Simulation summary

Formula & Space group & System & Functional & Remark & A$_{iso}$(⁸⁹Y) [MHz] & Anisotropic ⁸⁹Y hyperfine parameter b (A∥ = a + 2b) [MHz] \\
\hline
cubic Y2O3 & Ia-3 & Ge on Y's site next to interstitial O, charge +2, spin 1/2, on the Y site with 6 O at a mean 2.28 Å, about C1 symmetry, nucleus: Y with 7 O at 2.23 to 2.54 Å, 2.26 Å from the atom with the most spin & r2SCAN on HSE06 geometries & the isotropic part lacks core polarization & 5.31 & 0.26 \\
w-AlN & - & defect pair of an Y substitutional on Al and a Hf substitutional on Al, charge 0, spin 1/2, about C1 symmetry, nucleus: Y with 5 N at 2.16 to 2.99 Å, part of the defect, 3.1 Å from the atom with the most spin & PBEsol on HSE06 geometries & hardly checked against measurements for such a metal; the isotropic part lacks core polarization & -22.2 & -10.2 \\
monoclinic HfO$_{2}$ & - & defect pair of an Y substitutional on Hf and a Ta substitutional on Hf, charge +1, spin 1/2, about C1 symmetry, nucleus: Y with 7 O at 2.16 to 2.37 Å, part of the defect, 2.37 Å from the atom with the most spin & HSE06 & the isotropic part lacks core polarization & 2.53 & -0.25 \\
HfZrO$_{4}$ & Pc & defect pair of an Y substitutional on Zr and a N substitutional on O, polar orthorhombic phase, Hf and Zr in alternate (001) planes, charge +3, spin 1/2, on the O site with 1 Hf and 2 Zr at a mean 2.11 Å, about C1 symmetry, nucleus: Y with 7 O at 2.09 to 2.77 Å and 1 N at 2.35 Å, part of the defect, 2.35 Å from the atom with the most spin & HSE06 & the isotropic part lacks core polarization & -3.61 & -2.98 \\